First-principles data

| compound | symmetry | system | functional | remark | transverse Lorentz-force magnetoresistance Δρ/ρ (mean over three axes, B × MFP = 100 T nm) [%] | transverse Lorentz-force magnetoresistance Δρ/ρ (mean over three axes, B × MFP = 1000 T nm) [%] | orbital contribution to the longitudinal magnetoresistance at Bλ = 100 T nm, averaged over x, y and z [%] | orbital contribution to the longitudinal magnetoresistance at Bλ = 1000 T nm, averaged over x, y and z [%] |
|---|---|---|---|---|---|---|---|---|
| Li2CuP | #194 | r2SCAN structure | PBEsol + Boltzmann transport with a constant mean free path | not checked against measurements | 1.7 | 45 | 0.11 | 1.9 |
| YAgSi | P-62m | r2SCAN structure | r2SCAN + SOC + Boltzmann transport with a constant mean free path | not checked against measurements | 3.1 | 110 | 0.88 | 16 |
| YAlSi | #63 | r2SCAN structure, axes a < c < b | r2SCAN + Boltzmann transport with a constant mean free path | not checked against measurements | 1.3 | 38 | 0.46 | 15 |
| gamma-MoC | - | r2SCAN structure | HSE06 + Boltzmann transport with a constant mean free path | not checked against measurements | 0.40 | 28 | 0.019 | 0.57 |